Within r2SCAN, tetragonal PtRh$_2$Zn$_3$ in P4/mmm, no. 123 is found to have a spectral width of the hyperbolic regime of 0.00 eV and a mean imaginary dielectric constant ε₂ due to interband transitions at wavelengths of 800 to 2500 nm of 24.
Within r2SCAN, Y2ZnSe in Cmcm is found to have a reflectivity for light of wavelength 450 nm of 25 %, a reflectivity for light of wavelength 550 nm of 44 %, a reflectivity for light of wavelength 633 nm of 56 % and a reflectivity for light of wavelength 650 nm of 57 %.
tetragonal BiLaSr in I4/mmm, no. 139 was studied in r2SCAN+rVV10, where its magnitude of C$_Q$(La) equals 55.0 MHz, its highest-frequency La NQR line equals 10.9 MHz, its Bi-site V$_{zz}$ equals 1.20 ×10²¹ V/m², its Bi quadrupolar asymmetry parameter η$_Q$ equals 0.00, its magnitude of C$_Q$(Bi) equals 12.3 MHz and its highest-frequency Bi NQR line equals 2.04 MHz.
tetragonal MoPd$_9$V$_2$ in P4/mmm, no. 123 was studied in r2SCAN, where its Bader volume averaged over V sites equals 10.3 Å3, its Bader volume averaged over Mo sites equals 13.7 Å3 and its Bader volume averaged over Pd sites equals 15.9 Å3.
Within r2SCAN, BaNiPdSn₂ in I4̄m2 is found to have an imaginary part of the dielectric constant due to interband transitions at 0.5 eV of 23, an imaginary part of the dielectric constant due to interband transitions at 0.75 eV of 24, an imaginary part of the dielectric constant due to interband transitions at 1 eV of 17, an imaginary part of the dielectric constant due to interband transitions at 1.25 eV of 16, an imaginary part of the dielectric constant due to interband transitions at 1.5 eV of 9.4 and an imaginary part of the dielectric constant due to interband transitions at 2 eV of 12.
Within r2SCAN, tetragonal Bi$_2$O$_4$Zn in P4$_2$/mbc, no. 135 is found to have an effective mass of conduction electrons within the a–b plane of 2.0 m_e and an electron effective mass along c of 1.5 m_e.
Within r2SCAN+rVV10, monoclinic Ag$_2$HfSe$_4$Tl$_2$ in C2/m, no. 12 is found to have an E(VB) − E(VB−1) of 0.15 eV.
Within r2SCAN, orthorhombic Ni$_2$SiSr in Pmmn, no. 59 is found to have a magnitude of C$_Q$(Ni) of 22.2 MHz, a highest-frequency Ni NQR line of 11.3 MHz, a Si-site V$_{zz}$ of 4.27 ×10²¹ V/m² and a Si quadrupolar asymmetry parameter η$_Q$ of 0.23.
Within r2SCAN+rVV10, monoclinic AsAu$_2$BaSb in P2$_1$/m, no. 11 is found to have a modulus of rigidity of 29.1 GPa, an elastic modulus of 77.5 GPa, a Poisson's ratio (μ) of 0.33, a ρ of 9.87 g/cm^3, a bulk modulus (K) of 77.6 GPa and a Ranganathan–Ostoja-Starzewski anisotropy index of 0.22.
Ba8AsP3Cl4 in R-3m was studied in r2SCAN+rVV10, where its formation energy relative to the convex hull equals 1 meV atom⁻¹, its cohesive energy equals 4.30 eV/atom and its ρ equals 4.17 g/cm^3.
orthorhombic AuMoTi$_3$ in Cmcm, no. 63 was studied in r2SCAN, where its ħω_p (intraband, unscreened) equals 2.43 eV, its lowest bare plasma energy over all polarisations equals 1.35 eV, its lowest plasmon energy equals 13.72 eV, its Q$_{LSP}$ (−ε′/ε″) at 633 nm equals 0.02, its α$_s$ (opaque sample) equals 37 % and its T$_{vis}$ of a 10 nm film equals 14 %.
cubic AmBr$_6$Cs$_2$Na in Fm-3m, no. 225 was studied in HSE06, where its calculated E$_g$ (direct) equals 2.62 eV.
Within r2SCAN, monoclinic Ca$_2$InO$_6$Sb in C2/m, no. 12 is found to have a second-order elastic constant C$_{44}$ of 76.5 GPa, a second-order elastic constant C$_{55}$ of 76.9 GPa, a second-order elastic constant C$_{66}$ of 44.8 GPa, a second-order elastic constant C$_{15}$ of -4.8 GPa, a second-order elastic constant C$_{25}$ of -8.6 GPa and a second-order elastic constant C$_{35}$ of -22.3 GPa.
cubic Ga$_2$Ho$_3$Ni$_6$ in Im-3m, no. 229 was studied in r2SCAN, where its plasma frequency equals 2.20 eV, its v$_F$,rms equals 2.13 ×10⁵ m/s and its λ × ρ$_0$ equals 24.8 ×10⁻¹⁶ Ω m².
Within r2SCAN, Mg5Rh2Zn5 in C2/m is found to have a perceptual lightness L* of 84, a redness (a*) of -3, a b* of 6 and a CIE 1976 a,b chroma of 6.
Within HSE06, tetragonal ordered Sr$_{0.5}$Ca$_{0.5}$O in I4$_1$/amd, no. 141 is found to have a calculated E$_g$ (direct) of 5.02 eV and a calculated band gap including spin-orbit coupling of 5.00 eV.